Calculated properties

compound  system  functional  remark  S 3p share of the extra electron's orbital in the fragmented anion [%]  N 2p share of the extra electron's orbital in the fragmented anion [%]  root-mean-square radius of the extra electron's orbital in the fragmented anion [Å]
gaseous S(NEt2)2  name: bis(diethylamido)sulfur  ωB97M-V//ωB97X-D3(BJ)  the ion is at best metastable  67  22  1.8